Within r2SCAN+rVV10, a neutral Si vacancy (next to 2 Ge and 2 Si) in GeSi2 [P2/m] (48-atom cell) (remark: doubtful: the moment doesn't fit the electron count, so bands are partly filled on this k-mesh) is found to have a net spin moment of the cell of 0.667 μB and a largest spin moment on one atom of 0.223 μB.
Substitutional Zr on the Y site (ZrY) (5-fold site) in orthorhombic Y4C5 [No. 55] (1 in 16) was studied in MACE-MPA-0 (machine-learned potential), where its substitution energy equals -0.20 eV.
Within DFT (LDA), the (100) facet of tetragonal Cu2NiRh [No. 119] (5.5 Å film) (remark: doubtful: it includes the strain energy of another functional's geometry) is found to have a surface energy of 2.68 J/m2.
tetragonal Sc2Ba3O7 [No. 139] was studied in DFT-r2SCAN (remark: doubtful: a missing or small moment may come from starting with too little spin, or none), where its density of states within about 0.4 eV of the Fermi level equals 0.939 states/eV per atom.
Within TM, substitutional Sn on the Al site (SnAl) (next to 4 Rh and 4 Ru) in tetragonal Al4RhRu3 [No. 123] (1 in 16) (remark: doubtful) is found to have a density of states within about 0.4 eV of the Fermi level of 0.551 states/eV per atom.
Substitutional Mn on the Al site (MnAl) in orthorhombic AlPd2 [No. 62] (1 in 8) was studied in SevenNet-0 (machine-learned potential), where its substitution energy equals 1.88 eV.
hexagonal NaICl2 [No. 194] was studied in DFT-HSE06, where its calculated widest gap near the Fermi level equals 2.640 eV and its calculated gap between filled and empty levels equals 2.640 eV.
The (110) facet of orthorhombic Ba2CdAsBi [No. 36] (4.6 Å film) was studied in DFT (LDA), where its ionization potential equals 2.55 eV.
Within DFT-r2SCAN, substitutional Sr on the K site (SrK) in trigonal IrK2F6 [No. 164] (1 in 6) is found to have a calculated widest gap near the Fermi level of 2.641 eV and a calculated gap between filled and empty levels of 0.000 eV.
Within DFT-HSE06, the (100) facet of monoclinic YLa2Mg [No. 12] (7.8 Å film) is found to have a density of states within about 0.2 eV of the Fermi level of 1.112 states/eV per atom.
Within DFT-HSE06, the (010) facet of monoclinic InCuPd4 [No. 12] (7.6 Å film) (remark: doubtful) is found to have a density of states within about 0.2 eV of the Fermi level of 0.322 states/eV per atom.
Substitutional Pd on the Pt site (PdPt) in hexagonal PtRu4 [No. 194] (25% Pd) was studied in DFT-r2SCAN, where its lattice constant a equals 2.714 Å, its lattice constant c equals 21.69 Å, its mean distance from the doped site to its 12 nearest neighbours equals 2.736 Å and its change in volume per atom equals -0.165 %.